Computed values

NiPdP (P-62m), r2SCAN structure / r2SCAN+SOC / product of bulk resistivity and electron mean free path for current along a, with constant mean free path: 12.9 ×10⁻¹⁶ Ω m² / resistivity–mean free path product for transport along c, constant-λ approximation: 12.5 ×10⁻¹⁶ Ω m² / resistivity scaling figure of merit ρλ (constant-λ approximation, from orientation-averaged σ): 12.7 ×10⁻¹⁶ Ω m²
tantalum heminitride (Ta2N) (P-3m1, #164) / LAK (remark: not checked against measurements) / product of bulk resistivity and electron mean free path for current along a, with constant mean free path: 11.5 ×10⁻¹⁶ Ω m² / resistivity–mean free path product for transport along c, constant-λ approximation: 7.24 ×10⁻¹⁶ Ω m² / direction-averaged ρ₀λ product (constant mean free path approximation): 9.63 ×10⁻¹⁶ Ω m²
Ba3Al2Sn2 (Immm, #71), r2SCAN-relaxed structure, a < b < c / r2SCAN+SOC / product of bulk resistivity and electron mean free path for current along a, with constant mean free path: 30.3 ×10⁻¹⁶ Ω m² / b-axis ρ₀λ figure of merit in the constant-mean-free-path approximation: 45.2 ×10⁻¹⁶ Ω m² / resistivity–mean free path product for transport along c, constant-λ approximation: 408 ×10⁻¹⁶ Ω m² / resistivity scaling figure of merit ρλ (constant-λ approximation, from orientation-averaged σ): 52.1 ×10⁻¹⁶ Ω m²
ZrAuGa (P-6m2, #187), r²SCAN geometry / r2SCAN+SOC / product of bulk resistivity and electron mean free path for current along a, with constant mean free path: 44.0 ×10⁻¹⁶ Ω m² / resistivity–mean free path product for transport along c, constant-λ approximation: 38.0 ×10⁻¹⁶ Ω m² / resistivity scaling figure of merit ρλ (constant-λ approximation, from orientation-averaged σ): 41.8 ×10⁻¹⁶ Ω m²
BaAg5 (P6/mmm, #191) / HSE06 hybrid DFT (remark: not checked against measurements) / product of bulk resistivity and electron mean free path for current along a, with constant mean free path: 21.3 ×10⁻¹⁶ Ω m² / resistivity–mean free path product for transport along c, constant-λ approximation: 8.87 ×10⁻¹⁶ Ω m² / direction-averaged ρ₀λ product (constant mean free path approximation): 14.5 ×10⁻¹⁶ Ω m²
Hf3Nb2Ga3 (P6_3/mcm, #193), r²SCAN geometry / LAK / product of bulk resistivity and electron mean free path for current along a, with constant mean free path: 35.4 ×10⁻¹⁶ Ω m² / resistivity–mean free path product for transport along c, constant-λ approximation: 25.9 ×10⁻¹⁶ Ω m² / resistivity scaling figure of merit ρλ (constant-λ approximation, from orientation-averaged σ): 31.5 ×10⁻¹⁶ Ω m²
beta-LiSn, r²SCAN geometry / LAK / product of bulk resistivity and electron mean free path for current along a, with constant mean free path: 19.6 ×10⁻¹⁶ Ω m² / resistivity–mean free path product for transport along c, constant-λ approximation: 19.6 ×10⁻¹⁶ Ω m² / resistivity scaling figure of merit ρλ (constant-λ approximation, from orientation-averaged σ): 19.6 ×10⁻¹⁶ Ω m²
NaAg2 (Fd-3m), r2SCAN structure / r2SCAN+SOC / ρ₀λ product (constant mean free path approximation): 13.8 ×10⁻¹⁶ Ω m²
NbNiB (Cmcm, #63), r2SCAN-optimized geometry with lattice parameters c < a < b / r2SCAN meta-GGA / product of bulk resistivity and electron mean free path for current along a, with constant mean free path: 11.8 ×10⁻¹⁶ Ω m² / b-axis ρ₀λ figure of merit in the constant-mean-free-path approximation: 30.6 ×10⁻¹⁶ Ω m² / resistivity–mean free path product for transport along c, constant-λ approximation: 14.4 ×10⁻¹⁶ Ω m² / resistivity scaling figure of merit ρλ (constant-λ approximation, from orientation-averaged σ): 16.0 ×10⁻¹⁶ Ω m²
Pd3B (Pnma, #62), r2SCAN-optimized geometry with lattice parameters c < a < b / HSE06 hybrid DFT / product of bulk resistivity and electron mean free path for current along a, with constant mean free path: 18.3 ×10⁻¹⁶ Ω m² / b-axis ρ₀λ figure of merit in the constant-mean-free-path approximation: 11.5 ×10⁻¹⁶ Ω m² / resistivity–mean free path product for transport along c, constant-λ approximation: 11.4 ×10⁻¹⁶ Ω m² / resistivity scaling figure of merit ρλ (constant-λ approximation, from orientation-averaged σ): 13.1 ×10⁻¹⁶ Ω m²
YRhSn (P-62m, #189), r²SCAN geometry / DFT (PBEsol) / product of bulk resistivity and electron mean free path for current along a, with constant mean free path: 27.5 ×10⁻¹⁶ Ω m² / resistivity–mean free path product for transport along c, constant-λ approximation: 12.2 ×10⁻¹⁶ Ω m² / resistivity scaling figure of merit ρλ (constant-λ approximation, from orientation-averaged σ): 19.4 ×10⁻¹⁶ Ω m²
LaAuSn (P63mc), r2SCAN structure / LAK (remark: its Fermi surface is small, so slight doping could change this greatly) / product of bulk resistivity and electron mean free path for current along a, with constant mean free path: 206 ×10⁻¹⁶ Ω m² / resistivity–mean free path product for transport along c, constant-λ approximation: 315 ×10⁻¹⁶ Ω m² / resistivity scaling figure of merit ρλ (constant-λ approximation, from orientation-averaged σ): 233 ×10⁻¹⁶ Ω m²
Pt5Al3 (Pbam), r2SCAN structure, axes c < a < b / DFT (PBEsol) / product of bulk resistivity and electron mean free path for current along a, with constant mean free path: 26.7 ×10⁻¹⁶ Ω m² / b-axis ρ₀λ figure of merit in the constant-mean-free-path approximation: 14.6 ×10⁻¹⁶ Ω m² / resistivity–mean free path product for transport along c, constant-λ approximation: 22.2 ×10⁻¹⁶ Ω m² / resistivity scaling figure of merit ρλ (constant-λ approximation, from orientation-averaged σ): 19.9 ×10⁻¹⁶ Ω m²
hcp Zn (P63/mmc), r2SCAN structure / LAK / product of bulk resistivity and electron mean free path for current along a, with constant mean free path: 10.9 ×10⁻¹⁶ Ω m² / resistivity–mean free path product for transport along c, constant-λ approximation: 8.12 ×10⁻¹⁶ Ω m² / resistivity scaling figure of merit ρλ (constant-λ approximation, from orientation-averaged σ): 9.79 ×10⁻¹⁶ Ω m²
YPtP (P-6m2, #187), r²SCAN geometry / HSE06 hybrid DFT / product of bulk resistivity and electron mean free path for current along a, with constant mean free path: 19.5 ×10⁻¹⁶ Ω m² / resistivity–mean free path product for transport along c, constant-λ approximation: 16.7 ×10⁻¹⁶ Ω m² / resistivity scaling figure of merit ρλ (constant-λ approximation, from orientation-averaged σ): 18.4 ×10⁻¹⁶ Ω m²
L12 Al3Lu / TASK (remark: not checked against measurements) / ρ₀λ product (constant mean free path approximation): 13.8 ×10⁻¹⁶ Ω m²